{"compound": "rhombohedral RbTlSn2Cl6", "space_group": "R3, no. 146", "method": "HSE06 hybrid DFT", "lowest optical phonon at the zone centre (negative if imaginary) [cm⁻¹]": 34.48}
{"compound": "tetragonal CsRbGeBr4", "space_group": "I4mm, no. 107", "system": "+2% equibiaxial strain in (110)", "method": "r2SCAN+D3(BJ)-ATM", "lowest optical phonon at the zone centre (negative if imaginary) [cm⁻¹]": -64.43, "mean electronic relative permittivity": 4.593, "long-wavelength refractive index (mean over directions)": 2.143}
{"compound": "tetragonal IrNiGe", "space_group": "P4/nmm, no. 129", "method": "DFT (PBEsol)", "lowest optical phonon at the zone centre (negative if imaginary) [cm⁻¹]": 67.54, "resistivity from phonons at 300 K (in the basal plane) [μΩ cm]": 79.76, "resistivity from phonons at 300 K (along c) [μΩ cm]": 62.55, "electron-phonon coupling constant λ": 0.773, "electrons' mean free path at 300 K [nm]": 1.593}
{"compound": "rhombohedral Cs2RbNi3H9", "space_group": "R-3m, no. 166", "method": "DFT (PBEsol)", "lowest optical phonon at the zone centre (negative if imaginary) [cm⁻¹]": 51.52}
{"compound": "tetragonal BaPbCl4", "space_group": "P4/mmm, no. 123", "method": "optB88-vdW", "lowest optical phonon at the zone centre (negative if imaginary) [cm⁻¹]": 32.35}
{"compound": "Cu2InAlO4", "space_group": "P2/m", "method": "DFT-LDA", "lowest optical phonon at the zone centre (negative if imaginary) [cm⁻¹]": 49.10}
{"compound": "Hg4Se3S", "space_group": "Amm2", "method": "Stillinger-Weber (force field)", "lowest optical phonon at the zone centre (negative if imaginary) [cm⁻¹]": 19.62}
{"compound": "rhombohedral InGaS2", "space_group": "R3m, no. 160", "system": "lattice parameters set to InGaSe2 values", "method": "r2SCAN+D3(BJ)", "lowest optical phonon at the zone centre (negative if imaginary) [cm⁻¹]": 12.92}